Simulation summary

crystal; space group; theory; remark; formation energy [eV/atom]
Al4 Ga1 N2 P3; R3m, rhombohedral; mBEEF; doubtful: it includes the strain energy of another functional's geometry; -0.65
Cd3 La3 Rh1 Sn2; P-62m, hexagonal; mBEEF; doubtful: it includes the strain energy of another functional's geometry; -0.72
Ag1 Au1 La2 Sn4; Amm2, orthorhombic; r²SCAN+rVV10+SOC; -; -0.57
Cr1 Hf6 Sn2; P-62m, hexagonal; MACE-MPA-0 (machine-learned potential); -; -0.26
Ge1 Hg1 Se1; C2/m, monoclinic; DFT-PBEsol; -; -0.08
C3 Ti3 Zr1; Cmcm, orthorhombic; MACE-MPA-0 (machine-learned potential); -; -0.78
Au8 In5 Ni1; Amm2, orthorhombic; DFT (r2SCAN); -; -0.10
Cr1 Ti1 V4; F-43m, cubic; hybrid DFT (HSE06); -; 0.34
As4 Ga1 In4 P1; Imm2, orthorhombic; TPSS; doubtful: it includes the strain energy of another functional's geometry; -0.21
Nb2 Ru3 Sn2; R3m, rhombohedral; hybrid DFT (HSE06); -; -0.54
Cd2 S1 Se3 Te6 Zn8; Pm, monoclinic; DFT-PBEsol; -; -0.46
C2H7ClN4O4Te; P-1, triclinic; MACE-MPA-0+D3(BJ) (machine-learned potential); -; -0.35
Se8 Te3 W1; R-3m, rhombohedral; r²SCAN+rVV10; -; -0.05
Mo1 Nb1 Se1 Te3; P-6m2, hexagonal; r²SCAN+rVV10; -; -0.52
Na3VTe4; I-43m; DFT (r2SCAN); -; -0.73
Pt2NiAg3; C2/m; MACE-MPA-0 (machine-learned potential); -; 0.05